First-principles data

When the interface between Pd (001) and Ca-terminated CaSnO3 (010) (orthorhombic perovskite structure) is calculated with r2SCAN+rVV10, the spacing is 2.31 Å. When P3121 BeF2(10-10) on Cmc21 Ge2ON2(010) is calculated with r2SCAN+rVV10 with HSE06 band edges, the valence offset (film less substrate) is -3.84 eV and the conduction offset (film less substrate) is 2.76 eV. We ran r2SCAN+rVV10 with HSE06 band edges on the cubic NaCl (100)/monoclinic Pb2O3 (10-1) heterojunction, lattice match 2 and found that its valence offset (film less substrate) is -1.53 eV and its conduction offset (film less substrate) is 3.17 eV. When InCd3NS3 (space group Pmn21) is calculated with r2SCAN+rVV10, the energy of formation is -0.53 eV per atom. We ran r2SCAN+rVV10 on the cubic Cu (111)/rhombohedral GaF3 (0001) interface, lattice match 3 and found that its shortest distance across is 2.01 Å and its interface dipole is -1.62 eV. We ran DFT-r2SCAN on CoLaSi (space group P4/nmm) and found that its largest atomic moment is 0.84 μB, its magnetisation is 0.00 T, its size of the spin polarisation at Fermi level is 0.00 % and its lead of parallel spins over the best other order is -4 meV per magnetic atom. When F-43m ZnS(110) on R3c BiAlO3(11-20) is calculated with r2SCAN+rVV10 with HSE06 band edges, the valence offset (film less substrate) is 1.40 eV and the conduction offset (film less substrate) is 1.12 eV. When R-3c AlF3(01-12) on R-3c GaF3(01-12) is calculated with r2SCAN+rVV10, the work of separation is 2.10 J/m², the shortest distance across is 1.80 Å and the interface dipole is 0.382 eV. When the tetragonal CoSn2 (101)/tetragonal Ba2PbO4 (001) interface is calculated with r2SCAN+rVV10, the shortest distance across is 2.01 Å and the interface dipole is 2.17 eV. When Zn8TeSe2S5 (space group P1) is calculated with DD-r2SCANH with spin-orbit coupling, the theoretical band gap is 3.09 eV. When Fm-3m LiI(100) on Pnnm RuP2(101) is calculated with r2SCAN+rVV10, the work of separation is 0.515 J/m², the shortest distance across is 2.63 Å and the interface dipole is -0.983 eV. When single-layer MoTe2 on a RuO2 (110) electrode is calculated with r2SCAN+rVV10 with HSE06 band edges (remark: this method failed a lab check: a barrier's change between two contacts, against spectra), the electron barrier is 1.06 eV and the hole barrier is 0.314 eV.